crystal; system; theory; partial charge on Pb from IAO population analysis [e]; mean intrinsic atomic orbital charge per 1,2,4-triazole ligand [e]; mean IAO fragment charge per aquo ligand [e]; highest IAO charge on any H atom [e]
[Pb(C2H3N3)2(H2O)3]2+ (solvent: water); "roughly square pyramidal, singlet, ligand bound by 2 ring N, protonated at ring N ×2; ligand, in any protonation state: 1,2,4-triazole"; ωB97M-V/SMD//B3LYP-D4 with no outer waters; 1.27; 0.27; 0.06; 0.422